Simulation summary

compound & space group & system & method & remark & result \\
\hline
wurtzite gallium nitride & P6$_{3}$mc & Mo$_\text{i}$ defect, net spin 3 μB at charge +3 and 2 μB at charge +2 & HSE06 + one-dimensional multiphonon theory & the repulsion is overstated; such values missed their lab check badly, and real capture can be far faster & hole capture cross section by direct multiphonon emission at 300 K for the defect in charge state +2 1.2e-22 cm²; hole capture cross section by direct multiphonon emission at 150 K for the defect in charge state +2 1.7e-24 cm²; hole capture cross section by direct multiphonon emission at 450 K for the defect in charge state +2 1.4e-21 cm²; C$_{p}$ (300 K, direct multiphonon capture, defect charge q = +2 before capture) 1.2e-15 cm³/s; E$_{a}$ of the hole-capture cross-section σ$_{p}$(T) around 300 K (initial charge state q = +2) 0.16 eV \\
beta-silicon nitride & - & V$_\text{N}$ defect, on the N site with 3 Si neighbours at a mean 1.74 Å, net spin 0 μB at charge -1 and 1 μB at charge -2, in a metastable form at charge -2 & DD-r2SCAN + one-dimensional multiphonon theory with HSE06 coupling & from an extrapolated curve; such values missed their lab check badly, and real capture can be far faster & electron capture cross-section σ$_{n}$ at 300 K via direct multiphonon emission, defect charge q = -1 before capture 1.6e-19 cm² \\
IGZO & P2/m & N$_\text{O}$ defect, with its cations ordered, on the O site with 2 Ga + 2 Zn neighbours at a mean 1.99 Å, net spin 2 μB at charge +1 and 1 μB at charge 0, in a metastable form at charge 0 & HSE06 + one-dimensional multiphonon theory & one charge is never the lowest (negative U); from an extrapolated curve; such values missed their lab check badly, and real capture can be far faster & hole capture cross section by direct multiphonon emission at 300 K for the defect in charge state 0 3.5e-15 cm²; hole capture cross section by direct multiphonon emission at 150 K for the defect in charge state 0 5.4e-15 cm²; hole capture cross section by direct multiphonon emission at 450 K for the defect in charge state 0 2.6e-15 cm²; C$_{p}$ (300 K, direct multiphonon capture, defect charge q = 0 before capture) 2.9e-08 cm³/s; E$_{a}$ of the hole-capture cross-section σ$_{p}$(T) around 300 K (initial charge state q = 0) -0.02 eV \\
m-hafnia & - & Ag$_\text{Hf}$ defect, net spin 1 μB at charge +2 and 0 μB at charge +1, in a metastable form at charge +1 & DD-r2SCAN + one-dimensional multiphonon theory with HSE06 coupling & the host also self-traps holes; from an extrapolated curve; such values missed their lab check badly, and real capture can be far faster & hole capture cross section by direct multiphonon emission at 300 K for the defect in charge state +1 1.3e-18 cm² \\
4H-silicon carbide & P6$_{3}$mc & (N$_\text{C}$ + H$_\text{i}$) complex, on the quasi-cubic site of C, net spin 1 μB at charge +1 and 0 μB at charge 0 & HSE06 + one-dimensional multiphonon theory & one charge is never the lowest (negative U); other routes probably dominate; such values missed their lab check badly, and real capture can be far faster & electron capture cross-section σ$_{n}$ at 300 K via direct multiphonon emission, defect charge q = +1 before capture 6.4e-21 cm²; electron capture cross-section σ$_{n}$ at 150 K via direct multiphonon emission, defect charge q = +1 before capture 4.5e-21 cm²; electron capture cross-section σ$_{n}$ at 450 K via direct multiphonon emission, defect charge q = +1 before capture 2e-20 cm²; C$_{n}$ (300 K, direct multiphonon capture, defect charge q = +1 before capture) 1.3e-13 cm³/s; thermal activation energy of σ$_{n}$ near 300 K, electron capture at q = +1 0.05 eV \\
zinc blende SiGe & F$\bar{4}$3m & Zn$_\text{i}$ defect, an ordered alloy, net spin 0 μB at charge +2 and 1 μB at charge +1 & HSE06 + one-dimensional multiphonon theory & other routes probably dominate; such values missed their lab check badly, and real capture can be far faster & hole capture cross section by direct multiphonon emission at 300 K for the defect in charge state +1 1.3e-20 cm²; hole capture cross section by direct multiphonon emission at 150 K for the defect in charge state +1 1.9e-21 cm²; hole capture cross section by direct multiphonon emission at 450 K for the defect in charge state +1 4.7e-20 cm²; C$_{p}$ (300 K, direct multiphonon capture, defect charge q = +1 before capture) 2.3e-13 cm³/s; E$_{a}$ of the hole-capture cross-section σ$_{p}$(T) around 300 K (initial charge state q = +1) 0.08 eV \\
sapphire (aluminum oxide) & - & Sb$_\text{Al}$ defect, net spin 0 μB at charge +2 and 1 μB at charge +1 & r2SCAN + one-dimensional multiphonon theory with HSE06 coupling & one charge is never the lowest (negative U); from an extrapolated curve; other routes probably dominate; such values missed their lab check badly, and real capture can be far faster & electron capture cross-section σ$_{n}$ at 300 K via direct multiphonon emission, defect charge q = +2 before capture 3.8e-16 cm² \\
zinc blende indium phosphide & - & Ga$_\text{P}$ defect, net spin 3 μB at charge +1 and 2 μB at charge 0 & DD-r2SCAN + one-dimensional multiphonon theory with HSE06 coupling & the same atoms are lower as another defect; the spin is unsure; from an extrapolated curve; other routes probably dominate; such values missed their lab check badly, and real capture can be far faster & electron capture cross-section σ$_{n}$ at 300 K via direct multiphonon emission, defect charge q = +1 before capture 7.8e-22 cm² \\
zinc blende gallium arsenide & - & As$_\text{Ga}$ defect, net spin 0 μB at charge +2 and 1 μB at charge +1 & HISS + one-dimensional multiphonon theory with HSE06 coupling & other routes probably dominate; depends on where the coupling is taken; such values missed their lab check badly, and real capture can be far faster & hole capture cross section by direct multiphonon emission at 300 K for the defect in charge state +1 1.3e-22 cm² \\
α-quartz SiO2 & P3221 & N on O's site, net spin 1 μB at charge 0 and 0 μB at charge -1 & HSE06 + one-dimensional multiphonon theory & from an extrapolated curve; other routes probably dominate; such values missed their lab check badly, and real capture can be far faster & hole capture cross section by direct multiphonon emission at 300 K for the defect in charge state -1 3.9e-22 cm²; hole capture cross section by direct multiphonon emission at 150 K for the defect in charge state -1 2.7e-22 cm²; hole capture cross section by direct multiphonon emission at 450 K for the defect in charge state -1 1.3e-21 cm²; C$_{p}$ (300 K, direct multiphonon capture, defect charge q = -1 before capture) 2.2e-15 cm³/s; E$_{a}$ of the hole-capture cross-section σ$_{p}$(T) around 300 K (initial charge state q = -1) 0.05 eV \\
c-silicon & - & (S$_\text{Si}$ + C$_\text{i}$) complex, net spin 1 μB at charge +1 and 0 μB at charge 0 & HSE06 + one-dimensional multiphonon theory & the same atoms are lower as another defect; from an extrapolated curve; such values missed their lab check badly, and real capture can be far faster & hole capture cross section by direct multiphonon emission at 300 K for the defect in charge state 0 1.7e-14 cm²; hole capture cross section by direct multiphonon emission at 150 K for the defect in charge state 0 2.3e-14 cm²; hole capture cross section by direct multiphonon emission at 450 K for the defect in charge state 0 1.3e-14 cm²; C$_{p}$ (300 K, direct multiphonon capture, defect charge q = 0 before capture) 2.6e-07 cm³/s; E$_{a}$ of the hole-capture cross-section σ$_{p}$(T) around 300 K (initial charge state q = 0) -0.01 eV \\
A-type lanthana & - & V$_\text{La}$ defect, net spin 1 μB at charge -2 and 0 μB at charge -3 & DD-r2SCAN + one-dimensional multiphonon theory with HSE06 coupling & one charge is never the lowest (negative U); the host also self-traps holes; from an extrapolated curve; near or past the s-wave limit, so it only shows fast capture; such values missed their lab check badly, and real capture can be far faster & hole capture cross section by direct multiphonon emission at 300 K for the defect in charge state -3 1.4e-13 cm² \\